First-principles data

Within r2SCAN on r2SCAN+rVV10 geometries, a surface Si atom (bonded to 4 O; 2.2 Å below the adsorbate-free surface's top heavy atom) beside reacted acetylacetone (enol) (turned into C6H11O2 (with CH3 from the slab, on Si)) on a-SiO2 (4.1 Si-CH3/nm²) (adsorbed at a surface density of 0.69 × 10¹⁴ per cm²) (remark: one small patch, and a learned potential made the glass; other products may be lower) is found to have a Bader charge of Si (ground state) of 3.23 e and a Bader charge of Si (with the core hole, counting its charge) of 3.49 e.
Within r2SCAN on r2SCAN+rVV10 geometries, a surface Si atom (bonded to 4 N, and to O of the adsorbate; 1.7 Å below the adsorbate-free surface's top heavy atom) beside intact adsorbed MeCHO on amorphous Si3N4 with 4.3 NH2 and 4.3 NH per nm² (coverage 0.86 per nm²) (remark: one small patch, and a learned potential made the glass; the surface is metastable, as it has a lower form; at best metastable, as a reacted form is lower) is found to have a Bader charge of Si (ground state) of 3.08 e and a Bader charge of Si (with the core hole, counting its charge) of 2.93 e.